Q: What does PBEsol give for the point defect Br(Se) in trigonal Se (on 1 of 27 sublattice sites) (remark: doubtful)?
A: The total spin moment m_s of the cell is 0.077 μB and the maximum spin magnetic moment on a single atom is 0.008 μB.

Q: What does HSE06 give for a neutral Al vacancy in CoAl2O4 (Fd-3m) (28-atom cell)?
A: The calculated energy of the lowest unoccupied state relative to the highest occupied state is 0.000 eV.